DFT results

the gas-phase dissociative ionization e⁻ + MnO2Cl → MnOCl + O⁺ + 2 e⁻ was studied in CCSD(T)//ωB97X-D3(BJ) (remark: not checked against measurements; a large triples correction; a ground state's spin is unsure; spin-contaminated), where its thermochemical reaction threshold ΔE(0 K) equals 17.66 eV.
Within rev-vdW-DF2, the dissociation of adsorbed SiCl4 into adsorbed SiCl3 and Cl on W(110) (remark: this method missed its lab check; the saddle is mainly another motion than the bond's breaking) is found to have a forward activation barrier from the adsorbed reactant of 0.07 eV and an energy of the activated complex relative to the reactant in the gas phase of -0.52 eV.
Within r2SCAN+rVV10, a C atom (in C2H6N; bonded to 3 H and N; one of 2 alike) of reacted Ti(NMe2)4 (split into C6H18N3Ti (on O and Zn) and C2H6N (on Ga)) on pristine surface of amorphous InGaZnO4 (adsorbate coverage of 0.86 per nm²) (remark: one small patch, and a learned potential made the glass; other products may be lower) is found to have a length of the shortest carbon–hydrogen bond of 1.09 Å, a maximum C–H bond length of 1.10 Å, a bonded C–N distance of 1.45 Å and a z − z(top heavy atom of the adsorbate-free surface) of 0.1 Å.
dissociative electron attachment to gas-phase Co(CO)(NO)(N2) producing Co(CO)(N2)⁻ and NO was studied in r2SCAN-D4//ωB97X-D3(BJ) (remark: not checked against measurements), where its thermochemical reaction threshold ΔE(0 K) equals 1.32 eV.